## tetragonal SrRhSn (space group P4/nmm, tetragonal)
TASK results
mean density of states in a window of roughly ±0.4 eV centred on E$_F$: 0.679 states/eV per atom

## hexagonal Ba$_3$Sr (space group P$\bar{6}$m2, hexagonal)
WC results
mean density of states in a window of roughly ±0.4 eV centred on E$_F$: 1.467 states/eV per atom

## triclinic MnAsSe$_4$ (space group P$\bar{1}$, triclinic)
mBEEF results
mean density of states in a window of roughly ±0.4 eV centred on E$_F$: 0.290 states/eV per atom
spin polarization near the Fermi level: 8.38 %
maximum local spin moment: 3.222 μB

## rhombohedral Na$_3$Pt$_{10}$Si$_5$ (space group R32, rhombohedral)
r²SCAN results
mean density of states in a window of roughly ±0.4 eV centred on E$_F$: 0.333 states/eV per atom

## cubic Zr$_4$Ru$_7$Ge$_6$ (space group Im$\bar{3}$m, cubic)
vdW-DF3-opt2 results
mean density of states in a window of roughly ±0.4 eV centred on E$_F$: 0.601 states/eV per atom

## TaW3S7Te (space group P1)
LDA results
remark: doubtful
mean density of states in a window of roughly ±0.4 eV centred on E$_F$: 0.287 states/eV per atom

## delta-AuSn, Ag$_\text{Au}$ center, with 12.5% silver
r²SCAN+SOC results
mean density of states in a window of roughly ±0.4 eV centred on E$_F$: 0.356 states/eV per atom

## trigonal BaInTeO$_6$ (space group P312, trigonal)
LDA results
mean density of states in a window of roughly ±0.4 eV centred on E$_F$: 0.736 states/eV per atom